formula; case; theory; remark; ΔE_seg (bulk interstitial reference in TiSi2, negative = segregation favored) [eV]
interstitial C at the coincidence interface of C54 TiSi2(001) with N-terminated wurtzite AlN(000-1); most stable interstitial site, one solute atom per 0.79 nm², matched at 4:9 surface cells, rotated by 0.1°, AlN strained by 2.5% and 1.9%, with a the shortest axis and c the longest; r²SCAN; "not checked against measurements; an idealized interface, with no sites tried inside the AlN"; -2.36